{"compound": "normal Ge–Ge bond close to the interface between a nitrided GeO2 film and a (001)-oriented Ge substrate", "system": "1.1 Å into the Ge from interface 2, at a site bonded to 3 Ge + 1 N", "method": "HSE06", "remark": "one site in one model; shallow levels aren't counted", "defect charge stable across the Ge bandgap [e]": 0.00}